r²SCAN+rVV10 gives α-Ga (001) on top of fcc Cu (111) a work of separation of 2.39 J/m², a shortest distance across of 2.51 Å and a contact potential of -0.721 eV.